{"formula": "low-density a-InGaZnO₄ (ρ = 5.24 g/cm³)", "case": "O atom (bonded to 2 In and 2 Zn; 3.04 Å from the defect) at an O vacancy holding two H (charge 0; as two H on metals; the missing O was bonded to 2 Ga and 1 Zn; nearest metals Ga at 1.7 Å, Ga at 1.9 Å, Zn at 3.4 Å, In at 3.9 Å and Ga at 4.1 Å)", "xc": "DFT (r2SCAN)", "remark": "not checked against measurements; a learned potential made the glass; with the core hole its sign may differ", "initial-state O 1s binding-energy shift (relative to its element's mean in the defect-free film) [eV]": 0.27, "initial-state O 1s binding-energy shift (relative to the same atom without the defect) [eV]": -0.23}
{"formula": "non-crystalline In–Ga–Zn oxide with [In]:[Ga]:[Zn] = 2:1:2", "case": "O atom (bonded to 1 In, 1 Ga and 2 Zn; 2.82 Å from the defect) at an O vacancy (charge +2; the missing O was bonded to 2 In and 1 Zn; nearest metals In at 2.3 Å, In at 2.4 Å, Zn at 2.8 Å, In at 2.8 Å and In at 3.1 Å)", "xc": "DFT (r2SCAN)", "remark": "not checked against measurements; a learned potential made the glass; without the cell's charged background, about 0.2 eV higher per unit of positive charge; with the core hole its sign may differ", "initial-state O 1s binding-energy shift (relative to its element's mean in the defect-free film) [eV]": 0.53, "initial-state O 1s binding-energy shift (relative to the same atom without the defect) [eV]": 0.17}